Computed values

La3NiPt2In3 in P-62m by PBEsol with spin–orbit coupling -> SC gap 0.28 meV, relative width of the superconducting gap distribution 15 %, London penetration depth λL 83 nm, coherence length ξ 130 nm, γ (with electron-phonon mass enhancement) 32 mJ/(K² mol of formula units), density of states at the Fermi level for both spins 0.94 per eV per atom